transition-state theory on RPBE//r²SCAN+rVV10 run on α-cristobalite SiO2(101) with 4.9 single silanols per nm², reaction O-Zr(C5H5)(NMe2)2* + O3 → O-Zr(NMe2)2(C5H5O3)* (oxidant's insertion; following O-H* + ZrCp(NMe2)3 → O-Zr(C5H5)(NMe2)2* + HNMe2; the grafted Zr is bonded to one O of the surface), 1.63 nm² cell (remark: not checked against measurements; an electron probably moves on adsorption; one determinant describes ozone poorly; the surface has already gained unpaired spins) finished: log10 k_ads→TS (k in s⁻¹) at 100 °C = 1.5, log10 k_ads→TS (k in s⁻¹) at 200 °C = 3.6, log10 k_ads→TS (k in s⁻¹) at 300 °C = 5.0, log10 k_ads→TS (k in s⁻¹) at 400 °C = 6.0
transition-state theory on RPBE//r²SCAN+rVV10 run on otherwise clean Si(001)-2×1, with its top two layers of Ge, reaction H* + H* → H2(g) (recombinative desorption) at the two atoms of one dimer (Ge-H and Ge-H), cell cross-section 2.36 nm² parallel to the surface (remark: r2SCAN+rVV10 missed its lab check on barriers; a higher saddle may lie on the way; other bonds change too; the surface rearranged as it relaxed) finished: log10 of the rate coefficient for crossing the barrier, in s⁻¹, at 400 °C = 1.0, log10 of the rate coefficient for crossing the barrier, in s⁻¹, at 600 °C = 3.9, log10 of the rate coefficient for crossing the barrier, in s⁻¹, at 800 °C = 5.8, log10 of the rate coefficient for crossing the barrier, in s⁻¹, at 1000 °C = 7.0
transition-state theory on r²SCAN+rVV10 run on otherwise H-covered 2×1 Si(001) under an in-plane strain of −1.5%, reaction Cl* + H* → HCl(g) (recombinative desorption) with one atom from each of two neighbouring top atoms that aren't dimerised (SiH-Cl and SiH-H), cell cross-section 2.29 nm² parallel to the surface (remark: this method missed its lab check on barriers; a lower path may exist) finished: log10 of the rate coefficient for crossing the barrier, in s⁻¹, at 400 °C = -2.2, log10 of the rate coefficient for crossing the barrier, in s⁻¹, at 600 °C = 1.3, log10 of the rate coefficient for crossing the barrier, in s⁻¹, at 800 °C = 3.5, log10 of the rate coefficient for crossing the barrier, in s⁻¹, at 1000 °C = 5.0